The C-Al pair (C_O–Al_Zr) in baddeleyite (ZrO2) (charge 0, spin 1/2, on the O site with 3 Zr at a mean 2.09 Å, about C1 symmetry, nucleus: O with 3 Zr at 2.03 to 2.17 Å, 2.98 Å from the atom with the most spin) was studied in r²SCAN on HSE06 geometries (remark: this charge is never the stable one), where its quadrupole coupling eQVzz/h of ¹⁷O equals 0.49 MHz and its net spin on the atom (in its Voronoi cell) equals 0.021 electrons. Within r²SCAN on HSE06 geometries, Ag on the Hf site (Ag_Hf) in monoclinic HfO2 in P2_1/c (charge +2, spin 1/2, about C1 symmetry, nucleus: O with 1 Ag at 2.02 Å and 2 Hf at 2.16 to 2.22 Å, 2.63 Å from the atom with the most spin) is found to have a quadrupole coupling eQVzz/h of ¹⁷O of -10.7 MHz and a net spin on the atom (in its Voronoi cell) of 0.052 electrons. The Li-Al pair (Li_i–Al_Si) in quartz (SiO2) in P3_221 (charge +1, spin 1/2, about C1 symmetry, nucleus: O with 1 Si at 1.61 Å, 1 Al at 1.73 Å and 1 Li at 1.96 Å, 2.76 Å from the atom with the most spin) was studied in r²SCAN on HSE06 geometries (remark: HSE06, which gave the structure, may spread the hole too far), where its quadrupole coupling eQVzz/h of ¹⁷O equals -2.88 MHz and its net spin on the atom (in its Voronoi cell) equals 0.097 electrons. Within r²SCAN on HSE06 geometries, Zn on Ge's site in rutile GeO2 in P42/mnm (charge 0, spin 1, about Cs symmetry, nucleus: O with 2 Ge at 1.95 to 1.97 Å and 1 Zn at 2.09 Å, with the most spin) is found to have a quadrupole coupling eQVzz/h of ¹⁷O of 0.89 MHz and a net spin on the atom (in its Voronoi cell) of 0.528 electrons. The vacancy-Hf pair (Vac_O–Hf_Al) in α-Al2O3 (charge -2, spin 1/2, about C1 symmetry, nucleus: O with 4 Al at 1.88 to 1.93 Å, 3.38 Å from the atom with the most spin) was studied in DD-PBE0 on HSE06 geometries (remark: the sign means little, as η is near 1), where its quadrupole coupling eQVzz/h of ¹⁷O equals 2.11 MHz. Al on Ga's site next to Ti on Ga's site in β-Ga2O3 in C2/m (charge 0, spin 1/2, on the Ga site with 6 O at a mean 2.00 Å and the Ga site with 6 O at a mean 2.00 Å, about C1 symmetry, nucleus: O with 2 Ga at 1.82 to 1.93 Å and 1 Ti at 2.01 Å, 2.01 Å from the atom with the most spin) was studied in HSE06 hybrid DFT (remark: the sign means little, as η is near 1), where its quadrupole coupling eQVzz/h of ¹⁷O equals -3.87 MHz and its field-gradient asymmetry η equals 0.91. The H-Y pair (H_i–Y_Hf) in zircon-type HfSiO4 (charge +1, spin 1/2, about C1 symmetry, nucleus: O with 1 Si at 1.60 Å and 2 Hf at 2.12 to 2.26 Å, 2.63 Å from the atom with the most spin) was studied in HSE06 hybrid DFT (remark: the sign means little, as η is near 1), where its quadrupole coupling eQVzz/h of ¹⁷O equals -2.44 MHz and its field-gradient asymmetry η equals 0.90. Within r²SCAN on HSE06 geometries, Mn on the Hf site (Mn_Hf) in ordered Hf0.5Zr0.5O2 in Pc (polar orthorhombic phase, Hf and Zr in alternate (001) planes, charge +1, spin 2, about C1 symmetry, nucleus: O with 1 Mn at 1.88 Å, 1 Hf at 2.14 Å and 2 Zr at 2.15 to 2.33 Å, 1.88 Å from the atom with the most spin) (remark: a state with opposed spins is lower; the ground state is unsure) is found to have a quadrupole coupling eQVzz/h of ¹⁷O of -3.47 MHz and a net spin on the atom (in its Voronoi cell) of -0.008 electrons.